DFT results

formula  symmetry  case  functional  remark  electron effective mass [m_e]  experiment
H2ZrTeO6  No. 148  at p = 8 GPa  r²SCAN  -  1.01  -
CdPbO2  No. 99  at p = 1.5 GPa  PBE  doubtful  0.63  -
Pb2SnTiO6  No. 160  -  vdW-DF-C09  doubtful  0.87  -
CdB2I8  No. 164  -  PBE+D3(BJ)  -  0.70  -
β-quartz silica  -  (0001)-plane biaxial strain: -1.2%  LDA  -  0.72  SiO2 (amorphous): electron mass = 0.5 m_e (film, tunnelling effective mass, thermally grown thin oxide, Fowler-Nordheim tunnelling)
TlCu7O4  No. 10  -  r2SCAN+rVV10  -  0.16  -
LuYGa2O6  No. 44  -  PBEsol  -  0.41  -
GeSi7  R3m  -2% biaxial strain in the (0001) plane  GFN1-xTB (tight binding)  doubtful: the gap is so narrow that the bands may be inverted  0.32  -
MgTaNbO6  No. 113  -  optB86b-vdW  -  1.68  -
scandium tantalate  No. 119  -  GLLB-SC  -  0.65  -
YSc2N3  No. 71  -  mBJ  doubtful  0.33  -
GeZrO4  No. 115  -  WC  -  0.26  -
t-zirconium dioxide  -  (100)-plane biaxial strain: -4.5%  RPBE  -  0.79  -
CaCdCo4O8  No. 216  at p = 10 GPa  PBE  -  0.90  -
trigonal K3NaSe2O8  -  -1.5% uniaxial strain parallel to [1-100]  LDA  -  0.54  -
Sc2InN3  No. 164  -  PBE  -  0.52  -